Computed values

a-SiCN:H with 39 at.% H (modeled as Si36N22C28H54), reaction Si-H + NH3 → Si-NH2 + H2 of one molecule with one Si-H bond, one representative 1.49 Å bond, attacked Si coordinated by 1 H and 3 C, leaving H by 1 Si; r2SCAN on r2SCAN+rVV10 geometries (remark: the same calculation in r2SCAN+rVV10 missed its lab check on reaction energies; the glass is a bond-switching model); ΔEr (free gas + empty glass → reacted glass + free gaseous byproduct, < 0 if favorable): -0.33 eV
elementary step cyclo[C(CHCH3)CHCH(O)CHCH]* + O* -> cyclo[C(CCH3)CHCH(O)CHCH]* + OH* on the Ru(10-11) surface; r2SCAN+rVV10//rev-vdW-DF2 (remark: not checked against measurements); reaction energy with each species adsorbed separately: 0.35 eV
Si(100)-(2×1), with one Cl on each dimer atom, etch step (*Si)SiCl3 + *Si-Cl → *Si-*Si + SiCl4(g), where the two that stay were already bonded before the step (SiCl4 leaving, with a neighbour's Cl; once the site has reacted with 2 HCl), 1.18 nm² cell; r2SCAN+rVV10 (remark: not checked against measurements; includes the strain of a crowded layer); energy of reaction to the adsorbed products, desorption energy not included: 0.76 eV
amorphous La2O3, reaction La-O + HF → La-F + H-O of one molecule with one La-O bond, at one 2.39 Å bond picked for a low transition state and for a low product, with the attacked La bonded to 6 O, and the leaving O to 3 La at angles of 105° and 106° to the bond; PBE0-D3(BJ) on r2SCAN+rVV10 geometries (remark: the same calculation in r2SCAN+rVV10 missed its lab check on reaction energies; a learned potential made the glass; other bonds change too; the search is unsure in glasses with a metal; the molecule falls apart with no barrier; the attacked bond doesn't fully break); overall reaction energy from the free gas molecule and guest-free glass to the product (negative if downhill): -3.13 eV
the reaction Mo((CH3)3CN)2(N(CH3)2)* → Mo((CH3)3CN)(N(CH3)2)* + (CH3)3CN* on Mo(321); optB88-vdW//rev-vdW-DF2 (remark: this method puts whole depositions too far uphill; a ligand is bound by another atom than usual); reaction energy with each species adsorbed separately: -0.75 eV
surface reaction SiCl2F(ads) → SiCl2(ads) + F(ads) on C49-TiSi2(021) with Si termination (lattice parameters a < c < b); r2SCAN+rVV10//rev-vdW-DF2 (remark: not checked against measurements); reaction energy with each species adsorbed separately: -0.06 eV
SiF3I(ads) → SiF2I(ads) + F(ads) on CoSi(100) with mixed Co/Si termination; RPBE//rev-vdW-DF2 (remark: not checked against measurements); reaction energy with each species adsorbed separately: -0.75 eV
a-Al2O3 slab with 7.2 surface OH per nm², reaction CoCp(CO)2 → Co(C5H5)(CO)* + CO (CoCp(CO)2 = dicarbonyl(cyclopentadienyl)cobalt), cell footprint 1.11 nm²; rev-vdW-DF2//r2SCAN+rVV10 (remark: not checked against measurements; one patch of a glass that a learned potential made; the slab has a lower form); reaction energy from the separated reactants to the adsorbed products: 0.62 eV; overall reaction energy, separated reactants to separated products: 0.86 eV; energy cost of desorbing the volatile by-product: 0.24 eV
reaction chain-C6* → 2 CCC* on Al/Ni-terminated NiAl(110), chain-C6: a chain of bare carbon atoms; r2SCAN+rVV10//rev-vdW-DF2 (remark: not checked against measurements); reaction energy with each species adsorbed separately: 0.42 eV
reaction Ir(acac)* + O* → Ir* + CH3C(O)2CHC(CH3)O* on Ir(111), acac: acetylacetonate; RPBE//rev-vdW-DF2 (remark: this method puts whole depositions too far uphill); reaction energy with each species adsorbed separately: 0.78 eV
CH3C(CH2)CH2(ads) → CH3C(CH)CH2(ads) + H(ads) on Al3Sc(111) with mixed Al/Sc termination; r2SCAN+rVV10//rev-vdW-DF2 (remark: not checked against measurements); reaction energy with each species adsorbed separately: -0.36 eV
the reaction SiClN(CH3)2* → SiN(CH3)2* + Cl* on Si-terminated IrSi(011) (axes b < a < c); rev-vdW-DF2 (remark: not checked against measurements); reaction energy with each species adsorbed separately: 0.38 eV
loss of one F atom from adsorbed CH3F to the surface, forming CH3* and F*, on Si-terminated Mo3Si(110); rev-vdW-DF2 (remark: not checked against measurements); reaction energy with each species adsorbed separately: -1.84 eV
dissociation of adsorbed SiCl3N(CH3)2 into adsorbed SiCl2N(CH3)2 and an adsorbed Cl atom on Ni-terminated δ-Ni2Si(100) (axes b < a < c); rev-vdW-DF2 (remark: not checked against measurements); reaction energy with each species adsorbed separately: -1.01 eV
CH2CH* + O* -> C2H2* + OH* on Rh (211); r2SCAN+rVV10//rev-vdW-DF2 (remark: not checked against measurements; the slab's lower magnetic state isn't used); reaction energy with each species adsorbed separately: -0.78 eV
amorphous SiBCN with 8 at.% H (Si28B24N54C8H10 model), reaction B-N + NH3 → B-NH2 + H-N of one molecule with one B-N bond, minimum from a search over such bonds; rev-vdW-DF2 on r2SCAN+rVV10 geometries (remark: the same calculation in r2SCAN+rVV10 missed its lab check on reaction energies; the glass is a bond-switching model; this glass's gap and easiest reactions may be those of defects); overall reaction energy from the free gas molecule and guest-free glass to the product (negative if downhill): -2.18 eV